formula & space group & functional & formation energy from the elements [eV/atom] \\
\hline
InGa4AlNSb5 & Cm & r2SCAN & -0.1 \\
Ga2Al3PBi4 & R3m & SevenNet-0 (machine-learned potential) & 0.0 \\
ordered Si0.5Ge0.1Sn0.4 & I-4m2 & PET-OMat-S (machine-learned potential) & 0.1 \\
Al4NAs2Bi & I-4 & r2SCAN+SOC & -0.5 \\
MgScZr2C & P4/mmm & MS-B86bl & -0.4 \\
lanthanum aluminum silicide (La2AlSi) & Amm2 & PBEsol & -0.6 \\
barium gallium bismuth oxide (Ba2GaBiO6) & Fm-3m & HSE06 & -2.0 \\
In3GaSe2S2 & R3m & HSE06+D3(BJ) & -0.7 \\